Simulation summary

| compound | case | functional | remark | result |
|---|---|---|---|---|
| amorphous In-Ga-Zn oxide (In:Ga:Zn = 2:3:1) | O atom (bonded to 2 Ga and 1 Zn at 1.83 to 1.99 Å), defect-free, quenched sample 5 | r2SCAN | such values missed their lab check; a learned potential made the glass | oxygen-17 quadrupolar coupling C_Q -3.25 MHz; asymmetry parameter η of the electric field gradient tensor 0.74 |
| amorphous In-Ga-Zn oxide (In:Ga:Zn = 1:4:1) | O atom (bonded to 3 Ga; 1.90 Å from the defect) at interstitial H (charge -1; as a hydroxyl; nearest metals Ga at 2.4 Å, Ga at 2.5 Å, Ga at 2.6 Å, Ga at 3.0 Å and In at 3.1 Å) | HSE06 on r2SCAN geometries | such values missed their lab check; a learned potential made the glass; metals trap two of the electrons, and in HSE06 such forms are almost never as stable as charge +1 | oxygen-17 quadrupolar coupling C_Q 4.24 MHz |
| amorphous Ga-Zn-O with Ga:Zn = 2:1 | O atom (neighbours Ga at 1.86 Å (which has 4 O), Zn at 2.01 Å (4 O), Zn at 2.06 Å (4 O), Zn at 2.15 Å (4 O); 2.42 Å from the defect) at an O vacancy (charge +2; the missing O was bonded to 2 Ga and 1 Zn; nearest metals Zn at 1.9 Å, Ga at 2.5 Å, Ga at 2.8 Å, Ga at 2.8 Å and Ga at 3.2 Å) | HSE06 on r2SCAN geometries | such values missed their lab check; a learned potential made the glass | oxygen-17 quadrupolar coupling C_Q -3.05 MHz; asymmetry parameter η of the electric field gradient tensor 0.50 |
| amorphous In-Ga-O with In:Ga = 2:1 | O atom (bonded to 1 In and 2 Ga at 1.88 to 2.12 Å), defect-free, quenched sample 7 | r2SCAN | such values missed their lab check; a learned potential made the glass | oxygen-17 quadrupolar coupling C_Q 3.79 MHz; asymmetry parameter η of the electric field gradient tensor 0.87 |
| amorphous In-Ga oxide (In:Ga = 1:5) | O atom (bonded to 2 In and 2 Ga; to 2 In and 1 Ga without the defect; 3.12 Å from the defect) at interstitial H (charge -1; as a hydroxyl; nearest metals Ga at 2.3 Å, Ga at 2.6 Å, In at 2.7 Å, Ga at 2.8 Å and Ga at 3.1 Å) | r2SCAN | such values missed their lab check; a learned potential made the glass; metals trap two of the electrons, and in HSE06 such forms are almost never as stable as charge +1; the sign means little, as η is near 1 | oxygen-17 quadrupolar coupling C_Q 1.82 MHz; asymmetry parameter η of the electric field gradient tensor 0.99 |
| amorphous In-Zn-O with In:Zn = 2:1 | O atom (bonded to 3 In; 2.91 Å from the defect) at an O vacancy holding one H (charge -1; as H on metal; the missing O was bonded to 3 In and 1 Zn; nearest metals In at 1.8 Å, In at 2.3 Å, Zn at 2.7 Å, In at 3.7 Å and In at 3.8 Å) | LAK on r2SCAN geometries | such values missed their lab check; a learned potential made the glass; it may ionize in a larger cell; metals trap two of the electrons, and in HSE06 such forms are almost never as stable as charge +1 | oxygen-17 quadrupolar coupling C_Q 3.94 MHz |
| amorphous Ga-Zn-O with Ga:Zn = 5:1 | O atom (bonded to 2 Ga and 1 Zn; 3.44 Å from the defect) at two interstitial H from a split H2 (charge 0; as one H on metal and a hydroxyl; the metals nearest to either H are Ga at 1.6 Å, Ga at 2.4 Å, Ga at 2.5 Å, Zn at 2.8 Å and Ga at 3.0 Å) | LAK on r2SCAN geometries | such values missed their lab check; a learned potential made the glass | oxygen-17 quadrupolar coupling C_Q 5.00 MHz |
| amorphous In-Ga-Zn-O (In:Ga:Zn = 3:2:1) | O atom (bonded to 2 In and 2 Ga; 2.59 Å from the defect) at an O vacancy (charge 0; the missing O was bonded to 1 In and 2 Ga; nearest metals In at 1.7 Å, Ga at 1.8 Å, Ga at 2.6 Å, Ga at 3.1 Å and In at 3.8 Å) | LAK on r2SCAN geometries | such values missed their lab check; a learned potential made the glass | oxygen-17 quadrupolar coupling C_Q -3.18 MHz |
| amorphous Ga-Zn-O with Ga:Zn = 1:1 | O atom (bonded to 1 Ga and 2 Zn; 3.67 Å from the defect) at an O vacancy (charge 0; the missing O was bonded to 4 Zn; nearest metals Zn at 1.8 Å, Zn at 1.8 Å, Zn at 1.9 Å, Zn at 3.0 Å and Ga at 3.3 Å) | r2SCAN | such values missed their lab check; a learned potential made the glass | oxygen-17 quadrupolar coupling C_Q 5.06 MHz; asymmetry parameter η of the electric field gradient tensor 0.31 |
| amorphous In-Ga oxide (In:Ga = 1:1) | O atom (bonded to 1 In and 2 Ga; 2.85 Å from the defect) at an O vacancy holding one H (charge +1; as H on metal; the missing O was bonded to 2 In and 2 Ga; nearest metals Ga at 2.1 Å, In at 2.2 Å, Ga at 2.4 Å, In at 2.9 Å and In at 3.4 Å) | HSE06 on r2SCAN geometries | such values missed their lab check; a learned potential made the glass; the structure isn't a minimum in HSE06 | oxygen-17 quadrupolar coupling C_Q 6.13 MHz |
| underdense amorphous InGaZnO<sub>4</sub> of density 5.24 g/cm³ | O atom (bonded to 1 In and 2 Zn; to 1 In, 1 Ga and 2 Zn without the defect; 3.05 Å from the defect) at interstitial H (charge -1; as a hydroxyl; nearest metals Zn at 2.5 Å, Zn at 2.6 Å, In at 2.8 Å, Ga at 2.9 Å and Zn at 3.1 Å) | r2SCAN | such values missed their lab check; a learned potential made the glass; the structure isn't a minimum in HSE06; metals trap two of the electrons, and in HSE06 such forms are almost never as stable as charge +1 | oxygen-17 quadrupolar coupling C_Q 4.60 MHz; asymmetry parameter η of the electric field gradient tensor 0.56 |
| amorphous In-Ga oxide (In:Ga = 1:2) | O atom (bonded to 3 In; 3.49 Å from the defect) at interstitial H (charge -1; as H on metal; nearest metals In at 1.8 Å, In at 1.9 Å, Ga at 2.6 Å, Ga at 3.0 Å and Ga at 3.1 Å) | HSE06 on r2SCAN geometries | such values missed their lab check; a learned potential made the glass; usually not the lowest form at this charge; includes a lasting rearrangement of the glass | oxygen-17 quadrupolar coupling C_Q 3.04 MHz |
| amorphous In-Ga-Zn-O (In:Ga:Zn = 2:1:3) | O atom (bonded to 1 In and 2 Zn; 3.39 Å from the defect) at interstitial H (charge +1; as a hydroxyl; nearest metals Ga at 2.2 Å, Zn at 2.4 Å, Zn at 2.6 Å, Ga at 2.9 Å and In at 2.9 Å) | r2SCAN | such values missed their lab check; a learned potential made the glass | oxygen-17 quadrupolar coupling C_Q 5.44 MHz; asymmetry parameter η of the electric field gradient tensor 0.52 |